Simulation summary

Q: What does HISS give for an O vacancy near the interface of nitrided SiO2 on the polar faces of 4H-SiC (0.6 Å into the amorphous SiO2 from interface 2, the C face, (000-1), of 4H-SiC against nitrided SiO2, at a site bonded to 1 C + 1 Si) (remark: one site in one model; shallow levels aren't counted)?
A: The q (stable for all E_F in the 4H-SiC gap) is 0.00 e.